Simulation summary

We ran HSE06 on Ba2SrZn2 (P-3m1) and found that its volume is 40 Å³/atom.
When NH4At (Imm2) (+1% biaxial strain in the (001) plane) is calculated with PBEsol, the volume is 17 Å³/atom.
We ran HSE06 on MgRuAl (Pmmm) (remark: doubtful) and found that its volume is 18 Å³/atom.
When LaPtAl4Ge2 (R-3m) is calculated with HSE12, the volume is 20 Å³/atom.